AlCl₃ on bare beta-Ga₂O₃(010), molecular adsorption, coverage 0.73 nm⁻² by r2SCAN+rVV10 (remark: the surface is metastable, as it has a lower form; at best metastable, as a reacted form is lower in r2SCAN+rVV10) -> shortest adsorbate–surface Cl–Ga distance 2.33 angstrom, shortest adsorbate–surface Al–O distance 1.82 angstrom, largest Δr(Al–Cl) upon adsorption 0.282 angstrom